When the reaction H2(g) + F* → H* + HF(g) (exchange with a surface group; the two bonds swap partners) at a surface Si atom on F-covered Si(111) (1.15 nm² cell) is calculated with transition-state theory on HSE06-D3(BJ)//r2SCAN+rVV10 with a CCSD(T) cluster correction (remark: not checked against measurements), the log10(rate/s⁻¹) per free site from the gas at 1 Torr, 400 °C is -13.9, the log10(rate/s⁻¹) per free site from the gas at 1 Torr, 600 °C is -9.8, the log10(rate/s⁻¹) per free site from the gas at 1 Torr, 800 °C is -7.1 and the log10(rate/s⁻¹) per free site from the gas at 1 Torr, 1000 °C is -5.3.